DFT results

compound, space group, case, theory, remark, result
Ga2STe2, No. 12, -, HSE06+D3(BJ), -, computed smallest direct gap 1.646 eV
C14H8S6, No. 14, -, r²SCAN+D4, -, computed smallest direct gap 1.394 eV
RbCsH2, No. 123, -, GW (G0W0@PBE), -, computed smallest direct gap 4.841 eV
TlY2RbSe4, No. 187, -, HSE, -, computed smallest direct gap 3.336 eV; hole mass (harmonic mean over directions) 0.706 m_e
AuS2Cl, No. 20, -, HSE06+D3, -, computed smallest direct gap 1.910 eV; median energy of the optical transitions 3.235 eV
BaPbSn2O6, Amm2, -0.5% biaxial strain in the (001) plane, HSE06@PBE, -, computed smallest direct gap 2.844 eV
Ag4SiGeS6, Cm, at 4 GPa, DFT-LDA, -, computed smallest direct gap 1.287 eV
C3H12GaN, No. 160, at 6 GPa, DD-r²SCANH, -, computed smallest direct gap 8.592 eV
AlLaP2O6, No. 166, at 15 GPa, AM05, -, computed smallest direct gap 3.071 eV
PdZrHfS6, No. 1, "+2% biaxial strain in the (010) plane, other dimensions held", rev-vdW-DF2, -, computed smallest direct gap 0.840 eV
C16H12N8Se2, No. 2, -, HSE06+D3(BJ), doubtful: the cell isn't fully relaxed, computed smallest direct gap 2.846 eV
W4S7Te, No. 156, -, HSE, -, computed smallest direct gap 1.138 eV
AsPTe2S4, No. 1, -, BLYP, -, computed smallest direct gap 0.861 eV
C10HgMn2O10, No. 2, -, HSE, -, computed smallest direct gap 3.767 eV
In2Se5, Cc, -2% uniaxial strain along [100], r²SCANh, -, computed smallest direct gap 2.140 eV
CuRbCs4Sb2, No. 166, -, HSE, -, computed smallest direct gap 1.529 eV; hole mass (harmonic mean over directions) 0.964 m_e